Computed values

1. reduced-density amorphous InGaZnO4 (ρ = 5.24 g cm⁻³), Ga atom (bonded to 4 O; 3.71 Å from the defect) at an O vacancy holding one H (charge +1; as H on metal; the missing O was bonded to 1 In and 2 Zn; nearest metals Zn at 1.8 Å, In at 2.2 Å, Zn at 2.9 Å, Ga at 3.1 Å and Ga at 3.2 Å): r²SCAN (remark: such values missed their lab check; a learned potential made the glass) ⁷¹Ga quadrupole coupling constant (C_Q) 18.4 MHz, EFG tensor asymmetry 0.51